a model fitted to full electron-phonon transport (PBEsol, on bands fitted to HSE06's, with spin-orbit coupling) run on ordered BeTe₀.₅S₀.₅ in #122 finished: peak directionally averaged thermoelectric power factor for holes, predicted by a model fit to full matrix elements = 14 μW/(cm K²)
Boltzmann equation in the hybrid HSE06 run on ilmenite-type MgGeO₃ finished: coherence fraction κ_C/κ_L at room temperature (HSE06, BTE) = 2.34 %, κ_L anisotropy (max/min) at room temperature from the HSE06 phonon BTE = 1.29, HSE06 Boltzmann-transport lattice thermal conductivity κ_l along the poorest-conducting direction at room temperature = 13.70 W/(m·K), mean phonon Γ/ω (HSE06, 300 K) = 1.2 %, average lattice thermal conductivity at room temperature (HSE06) = 16.31 W/(m·K)
the Boltzmann equation for a metal (on r²SCAN's electron-phonon coupling, with PBEsol's spin-orbit correction) run on ScHfGe₄ in #38 finished: electron MFP at room temperature (r²SCAN, incl. SOC correction if any) = 10.5 nm, ρ_ph(300 K) from r2SCAN with any SOC correction = 19.42 uOhm cm, r2SCAN resistivity of a square wire of width 8 nm at room temperature, including any spin-orbit correction = 31.1 uOhm cm, Drude momentum relaxation time of electrons at room temperature in r2SCAN, with any spin-orbit coupling correction included = 13.0 fs, electrical resistivity anisotropy ratio (max/min) = 3.09, lowest principal resistivity ρ_min at room temperature (phonon scattering only) = 14.06 uOhm cm
DFT-r2SCAN run on Sc₃Zr₂Si₃ in #193 finished: cell volume per atom = 19.6 Å^3/atom
DFT-r2SCAN run on Ba3Gd2O5(O2) in C2/m finished: E_f = -2.96 eV atom⁻¹
PBEsol, from the optical spectrum run on Ta₂Cr₂C₃ in #12, wavelength: 633, thickness: 10 finished: ħω_p (Drude) = 3.29 eV
DFT-HSE06 run on Al₂Si₂O₇ in #12 finished: calculated energy band gap = 7.35 eV
DFT-r2SCAN run on La₂GeH₂ in #139 finished: phonon mean free path at 50% cumulative lattice thermal conductivity at room temperature (BTE, r2SCAN) = 9.3 nm, four-phonon scattering fraction for heat-carrying modes at room temperature from the Boltzmann transport equation with r2SCAN = 9.3 %
r²SCAN+rVV10 run on Sc₄SbS₃ in #166 finished: mass density = 4.30 g/cm³, energy relative to competing phases = 51 meV/atom, E_coh = 5.47 eV atom⁻¹, N(E_F) = 0.48 per eV per atom
DFT-r2SCAN run on MnGe in #198 finished: shear elastic modulus = 57 GPa, elastic modulus (E) = 138 GPa
r²SCAN+rVV10 run on Sc₃SbTe₂ in #71 finished: a* − b* = 5.4
HSE06, on the structure from r²SCAN+U, of the electrons alone, at long wavelengths run on wolframite-type MnMoO₄ in #13 finished: n (HSE06) = 2.351, birefringence Δn calculated with HSE06 = 0.223; vs experiment: MnMoO4 (C2/m): refractive index 2.11 (mean index, strongly birefringent)